Simulation summary

r2SCAN+rVV10 predicts that Nb2O2(SO4)3 (Pna21) has a B_0 of 46 GPa.
DFT (PBEsol) gives La3BiO6 (R-3) (temperature: 300) a κ_lat,c (300 K, BTE, PBEsol) of 2.38 W/m-K.
r2SCAN+rVV10 gives a (10-13) slab of Cs6HgO2 (P-31m, trigonal) (remark: perhaps lowered by a distortion) a surface energy γ of 0.18 J/m2.
PBEsol, with the gap widened to HSE06's gives chalcopyrite As2MgSn an electronic dielectric constant with a scissor shift to the HSE06 band gap of 9.5 and a static dielectric constant ε_0 with a scissor correction to the HSE06 gap of 11.9.
r2SCAN meta-GGA predicts that a (10-10) slab of Ge6HfMn6 (P6/mmm, hexagonal) has a surface energy γ of 1.51 J/m2.
r2SCAN meta-GGA gives GdFe4B (P6/mmm) a shear elastic modulus of 85 GPa and a Young's modulus of 213 GPa.
r2SCAN meta-GGA gives InPrRh (P-62m, hexagonal) a crystallographic density D_x of 8.73 g/cm³, a ΔE vs. competing phases of 7 meV/atom and an electronic density of states at the Fermi level N(E_F) of 0.74 per eV per atom.
r2SCAN meta-GGA gives cesium dititanate (C2/m, monoclinic) a shear elastic modulus of 31 GPa and a Young's modulus of 79 GPa.
HSE06 hybrid DFT gives Ga4AsP3 (P-43m) a net magnetic moment μ of 0.00 μB per atom.
r2SCAN meta-GGA predicts that a (11-21) slab of dinickel phosphide (P-62m, hexagonal) (nonmagnetic calculation) has a surface energy γ of 1.06 J/m2.
r2SCAN meta-GGA predicts that Mg3Pt2Hg (P4/mmm) has an electron-phonon resistivity at 300 K of 6.0 μΩ cm.
r2SCAN+rVV10 predicts that InS6Sc3 (C2/c, monoclinic) has a net magnetic moment μ of 0.00 μB per atom.
r2SCAN meta-GGA gives Co3Pt8 (C2/m, monoclinic) a largest atomic magnetic moment of 2.29 μ_B, a μ_0M_s of 0.66 T, a modulus of the electron spin polarization P(E_F) of 37 % and a FM stabilisation energy against the most favourable competing order of 8 meV per magnetic atom.
r2SCAN meta-GGA gives Dy6Ni2Sn (Immm, orthorhombic) (remark: 4f moments left out) a net magnetic moment μ of 0.00 μB per atom.
r2SCAN meta-GGA predicts that As6Ir7Mg4 (Im-3m, cubic) has a hyperbolic bandwidth of 0.00 eV, a chroma of 8, a CIE L* of 75, a redness (a*) of -1, a colour coordinate b* of 8 and a lowest plasma energy ħω_p over all polarisations of 2.78 eV.
r2SCAN meta-GGA gives a (01-11) slab of potassium tellurite (P-3, trigonal) (remark: perhaps lowered by a distortion) a surface energy γ of 0.29 J/m2.